Simulation summary

Li₂In₃ (space group #83) | r²SCAN | shear modulus 18 GPa | modulus of elasticity 48 GPa
RuBe₃ (space group #194) | r²SCAN | shear modulus 48 GPa | modulus of elasticity 132 GPa